α-cristobalite SiO2(101) with 4.9 Q³ silanols/nm², C atom (in C4H10AlO4; bonded to H, O and 2 C) of the adsorbed product of the step O-AlMe(OiPr)* + O3 → O-Al(OiPr)(CH2-OOOH)* (earlier: AlMe2(OiPr) monomer binds at O-H and loses Me as CH4), adsorbed at an areal density of 0.61/nm² by r²SCAN ΔSCF on r²SCAN+rVV10 geometries (remark: its lab check passed, but had no case like this; the product may have lower forms) → C 1s binding energy (referenced to the vacuum level of the adsorbate-free surface, calibrated to one measured line) 291.89 eV